DFT results

r²SCAN run on Fe4IrRhSi2 [P-4m2] finished: average DOS within approximately ±0.2 eV of the Fermi level = 0.382 states/eV per atom, spin polarisation of the electronic states near the Fermi level = 13.97 %, maximum local spin moment = 3.034 μ_B, orbital moment of the most magnetic element = 0.041 μ_B
TPSS run on beta-molybdenum disilicide finished: median photon energy of the optical transitions = 3.012 eV
PBEsol run on Zr6CBi [R-3] finished: bulk modulus K = 109 GPa
PBEsol run on Sn4Hg2S3Te3 [Pm] finished: electron effective mass = 0.15 m₀